Simulation summary

Calculations on WRuAl3 (I4mm) with PET-OMat-S (machine-learned potential) yield a volume per atom of 15 Å3/atom.
With r2SCAN, we obtain for CrMoO6 (P4/mmm) (at 7.5 GPa) a volume per atom of 12 Å3/atom.
Calculations on TiAu3Al8 (C222) with MACE-MPA-0 (machine-learned potential) yield a volume per atom of 18 Å3/atom.
Calculations on Cu2InAlO4 (C2/m, No. 12) ([100] axis strained uniaxially by -1%) with PBEsol yield a volume per atom of 12 Å3/atom.
With PBEsol, we obtain for Cs2KInI6 (Fm-3m, No. 225) a volume per atom of 47 Å3/atom.
With PBE, we obtain for Cu2ScAlO4 (C2/m, No. 12) a volume per atom of 12 Å3/atom.
With r2SCAN+D3(BJ), we obtain for AlBNAs (P-6m2, No. 187) (P = 0.5 GPa) a volume per atom of 17 Å3/atom.
Calculations on HfZrTiN3 (P-6m2, No. 187) (-0.5% biaxial strain parallel to (0001)) with PET-OMAD-S (machine-learned potential) yield a volume per atom of 11 Å3/atom.